BaSrMgZnN (Pmmm), 3 + 3 superlattice by DFT (r2SCAN) => average nearest-neighbor distance around Sr (CN = 2) 2.733 Å